Computed values

Task: estimate the r²SCAN result for an O-vacancy–H complex near the interface of SiO2 on the basal polar faces of 4H-SiC (0.7 Å into the amorphous SiO2 from interface 2, the C face (000-1) of 4H-SiC against SiO2) (remark: one site in one model; the same calculation in HSE06 missed its lab check).
Answer: transition level above valence band of 4H-SiC (+1/0) 0.94 eV and transition level above valence band of 4H-SiC (0/-1) 2.28 eV